DFT results

WC run on TiCo3 (I4/mmm) finished: density of states within about 0.2 eV of the Fermi energy = 1.269 states/eV per atom, ⟨v_F⟩ = 2.228 10⁵ m/s, spin polarization P close to the Fermi level = -60.44 %, largest single-site spin moment (m_max) = 1.122 Bohr magnetons
DFT (PBEsol) run on Ra2YMoO6 (110) surface (Fm-3m, No. 225), 11.9 Å thin film finished: density of states within about 0.2 eV of the Fermi energy = 0.511 states/eV per atom
DFT (LDA) run on BaPdCuGa2 (110) surface (P4/nmm, No. 129), 10.9 Å thin film finished: density of states within about 0.2 eV of the Fermi energy = 0.558 states/eV per atom
DFT (PBEsol) run on Y4AgAl3 (P4/mmm), (110) surface, 10.0 Å film finished: density of states within about 0.2 eV of the Fermi energy = 0.708 states/eV per atom
r²SCAN+D3(BJ)-ATM run on V5Mo4 (I4/mmm), (110) surface, 19.3 Å film finished: density of states within about 0.2 eV of the Fermi energy = 0.911 states/eV per atom
DFT (PBEsol) run on Eu2PBr (11-20) surface (R-3m, No. 166), 8.4 Å thin film (remark: doubtful) finished: density of states within about 0.2 eV of the Fermi energy = 2.067 states/eV per atom
DFT (r2SCAN) run on Hf3RhPd2Al3 (10-10) surface (P-62m, No. 189), 6.2 Å thin film finished: density of states within about 0.2 eV of the Fermi energy = 0.903 states/eV per atom
DFT (r2SCAN) run on CaZr5N6 (010) surface (C2/m, No. 12), 14.6 Å thin film finished: density of states within about 0.2 eV of the Fermi energy = 0.314 states/eV per atom